r²SCAN predicts that IrO₆Sr₂Y (001) [P2₁/c, no. 14] (terminated by 2 O, with YIr beneath) has a work function of 3.7 eV.
r²SCAN with HSE06 band edges gives a Cl interstitial in AgBiCl₂S [Cmcm, no. 63] (in the growth limit that most favours this defect) a formation energy with Fermi level in mid gap of 1.85 eV.
r²SCAN+U gives a random alloy of Ni0.667Ca0.333Nb2O6 [Pbcn] a mean sizes of spin moments in atomic spheres (Ni) of 1.71 μB.
r²SCAN predicts that a dilute Mg dopant on a Ni site in dinickel boride [I4/mcm, no. 140] has a heat of solution at saturation of 1.23 eV and a change of volume of 5.0 Å³ per solute atom.